Simulation summary

With SCAN+rVV10, we obtain for a nanosheet of HfSe₂ (hafnium diselenide) (#166) (2L) an electron affinity of 5.03 eV. Calculations on the (001) surface of YBiO4 (P2/c) (8.2 Å film) with r²SCAN+D3(BJ) yield an electron affinity of 5.96 eV. With vdW-DF-cx, we obtain for the (11-20) surface of LiMgH3 (R-3) (5.0 Å film) an electron affinity of 1.84 eV. With rev-vdW-DF2, we obtain for a sheet of TlAsS2 (P-1) (2 layers) an electron affinity of 3.85 eV. With HSEsol, we obtain for a slab model of the (110) surface of BaPdS₂ (about 11 Å thick, with strontium in place of the outermost barium) an electron affinity of 3.09 eV. With LDA, we obtain for a V_Se× center (6-fold site) in a sheet of Mg₂Al₂S₂Se₃ (36-atom host supercell) an electron affinity of 3.28 eV. Calculations on the (110) surface plane of In₂AsSb (#122) (thickness t = 11.2 Å) with HSE06 yield an electron affinity of 3.86 eV. Calculations on the (11-20) surface of NiAu2Sb6 (P-31m) (6.8 Å film) with r²SCAN yield an electron affinity of 4.94 eV. Calculations on the (100) surface of AgCuAl2Te4 (I-42m) (9.1 Å film) with HSEsol yield an electron affinity of 4.21 eV. With HSE06, we obtain for a P_S center (site 2 of 5) in a sheet of ZrSn₄S₁₀ (1 in every 20 substituted) (remark: doubtful) an electron affinity of 5.78 eV. With r²SCAN, we obtain for the (11-20) surface plane of InGa₃AsSb₃ (#160) (thickness t = 4.3 Å) an electron affinity of 3.77 eV. Calculations on a nanosheet of TaMoSe₄ with HSE06 yield an electron affinity of 5.19 eV.